Computed values

nickel silicide (Ni3Si) in Pm-3m, L1_2 structure, uniaxial tension along [100], all other stress components relaxed by r²SCAN (remark: run without spin, though a magnetic state lies lower at the highest stress; past the first instability in r2SCAN) -> d_min(Ni–Ni) at peak stress (neighbor pairs of the unstrained lattice) 2.32 Å, longest Ni–Ni bond length at peak stress (bonds as defined in the unstrained crystal) 2.79 Å, shortest Ni–Si bond length at peak stress among bonds present in the unstrained crystal 2.32 Å, largest separation of initially neighbouring nickel and silicon atoms at the highest stress reached 2.79 Å